First-principles data

the reaction Ru(Me-amd)* → Ru(CH3NC(CH3)NCH2)* + H* on Ru(10-11), Me-amd: N,N'-dimethylacetamidinate by optB88-vdW//rev-vdW-DF2 (remark: the same calculation in rev-vdW-DF2 missed its lab check) -> activation energy from the adsorbed reactant 0.62 eV
reaction cyclo[C(CH3)N(CH3)SiHN(CH3)]* → SiHN(C(CH3)(NCH3))(CH3)* on Ir(111) by r²SCAN+rVV10//rev-vdW-DF2 (remark: the same calculation in rev-vdW-DF2 missed its lab check) -> activation energy from the adsorbed reactant 0.88 eV
*Mo(OH) → *MoO + *H over Mo(110) by RPBE//rev-vdW-DF2 -> activation energy from the adsorbed reactant 0.81 eV
CH₃C(O)NC* → CH₃CO* + CN* on Rh(111) by optB88-vdW//rev-vdW-DF2 (remark: the same calculation in rev-vdW-DF2 missed its lab check) -> activation energy from the adsorbed reactant 1.04 eV